Simulation summary

With r²SCAN+rVV10, we obtain for CsKAgSb (space group P21/m) a hole mass (at 13° from a) of 2.2 m_e, a hole mass (along b) of 3.4 m_e and a hole mass (at 13° from the normal to the ab plane) of 4.9 m_e.

With r²SCAN, we obtain for Ag2CuAuF6 (space group P-1) a hole mass (at 10° from [101]) of 2.9 m_e, a hole mass (at 6° from [1−1−1]) of 8.0 m_e and a hole mass (at 8° from [110]) of 18 m_e.

With r²SCAN+U, we obtain for FeVO4 (space group Pnc2) a hole mass (along b) of 2.0 m_e, a hole mass (along c) of 2.3 m_e and a hole mass (along a) of 3.0 m_e.

With r²SCAN+rVV10, we obtain for Rb3Bi2ScSe6 (space group C2/m) a hole mass (along b) of 0.46 m_e, a hole mass (along a) of 0.54 m_e and a hole mass (normal to the ab plane) of 20 m_e.